crystal  space group  case  theory  result
HgSnSeTe  -  two-dimensional structure  PBE  mean in-plane stiffness (2D Young's modulus) 9.97 N/m
Mo2WTaSi8  No. 35  at 3 GPa  r2SCAN+rVV10  theoretical VBM–CBM gap 0.00 eV
Ni2Nb8SiSb  No. 89  -  PET-OMat-S (machine-learned potential)  incompressibility 172 GPa
Hf2LuKSe6  No. 38  -  PET-OMat-S (machine-learned potential)  formation energy -1.22 eV atom⁻¹